| Crystal | Symmetry | Case | Functional | Electronic density of states near the Fermi level (within about 0.2 eV) [states/eV per atom] |
|---|---|---|---|---|
| Zr$_{2}$VC (11$\bar{2}$0) surface | P6$_{3}$/mmc | film 8.0 angstroms in thickness | DFT-PBEsol | 0.943 |